Simulation summary

We ran DFT (r2SCAN) on a sheet of WMo3O12 (+1% uniaxial strain in its plane, at right angles to a shortest lattice vector) and found that its in-plane lateral strain is -0.094 %. We ran DFT (PBEsol) on a nanosheet of HfVSe4 (+0.5% uniaxial strain along a shortest lattice vector) and found that its in-plane lateral strain is -0.092 %. We ran DFT (PBE) on a nanosheet of YCI (+2% uniaxial strain along a shortest lattice vector) and found that its in-plane lateral strain is -0.311 %. When a nanosheet of WSSe (+1% uniaxial strain along a shortest lattice vector) is calculated with DFT (r2SCAN), the in-plane lateral strain is -0.224 %. We ran DFT (LDA) on a sheet of NiSnO2Cl2 (+1.5% uniaxial strain along a shortest lattice vector) (remark: doubtful) and found that its in-plane lateral strain is -0.254 %. We ran DFT (PBE) on a sheet of PbSnO2 (+0.5% uniaxial strain in its plane, at right angles to a shortest lattice vector) and found that its in-plane lateral strain is -0.386 %. When a sheet of In2GaSe2S (-1.5% uniaxial strain along a shortest lattice vector) is calculated with DFT (PBEsol), the in-plane lateral strain is 0.412 %. We ran DFT (PBEsol) on a nanosheet of Sn3S4Se2 (+1.5% uniaxial strain in its plane, at right angles to a shortest lattice vector) and found that its in-plane lateral strain is -0.331 %. When a nanosheet of V2MoReS8 (+4.5% uniaxial strain in its plane, at right angles to a shortest lattice vector) is calculated with DFT (PBE), the in-plane lateral strain is -0.913 %. When a nanosheet of TaSnS4 (+0.75% uniaxial strain in its plane, at right angles to a shortest lattice vector) is calculated with DFT (PBEsol), the in-plane lateral strain is -0.147 %. We ran DFT (PBE) on a nanosheet of BiSb3S6 (+2% uniaxial strain in its plane, at right angles to a shortest lattice vector) and found that its in-plane lateral strain is -0.072 %. We ran DFT (PBEsol) on a nanosheet of WMoTe4 (+0.75% uniaxial strain in its plane, at right angles to a shortest lattice vector) and found that its in-plane lateral strain is -0.137 %. We ran DFT (PBEsol) on a nanosheet of In3GaTe2Se2 (-2% uniaxial strain in its plane, at right angles to a shortest lattice vector) and found that its in-plane lateral strain is 0.565 %. We ran DFT (r2SCAN) on a nanosheet of TaMoSeTe3 (+1% uniaxial strain in its plane, at right angles to a shortest lattice vector) and found that its in-plane lateral strain is -0.103 %. When a nanosheet of AgInI2 (+0.8% uniaxial strain along a shortest lattice vector) is calculated with DFT (PBE), the in-plane lateral strain is -0.088 %. We ran DFT (PBE) on a nanosheet of W2S3Se (+4% uniaxial strain along a shortest lattice vector) and found that its in-plane lateral strain is -0.899 %. We ran DFT (PBE) on a sheet of ZrPtS2Se2 (+0.75% uniaxial strain in its plane, at right angles to a shortest lattice vector) and found that its in-plane lateral strain is -0.139 %. We ran DFT (PBE) on a nanosheet of Y2C2IBr (+3% uniaxial strain in its plane, at right angles to a shortest lattice vector) and found that its in-plane lateral strain is -0.251 %. When a nanosheet of NbWTe4 (+3% uniaxial strain along a shortest lattice vector) is calculated with DFT (LDA), the in-plane lateral strain is -0.691 %. We ran DFT (PBEsol) on a sheet of WMoSe4 (+0.75% uniaxial strain along a shortest lattice vector) and found that its in-plane lateral strain is -0.139 %. We ran DFT (r2SCAN) on a nanosheet of W2Mo2S5Se3 (+3.6% uniaxial strain in its plane, at right angles to a shortest lattice vector) and found that its in-plane lateral strain is -0.753 %. We ran DFT (PBE) on a sheet of PdTaNbS6 (+3% uniaxial strain along a shortest lattice vector) and found that its in-plane lateral strain is -0.414 %. We ran DFT (r2SCAN) on a nanosheet of Sn3Se4S2 (+2% uniaxial strain in its plane, at right angles to a shortest lattice vector) and found that its in-plane lateral strain is -0.507 %. We ran DFT (PBE) on a nanosheet of HfSnSe2S2 (+0.8% uniaxial strain in its plane, at right angles to a shortest lattice vector) and found that its in-plane lateral strain is -0.175 %.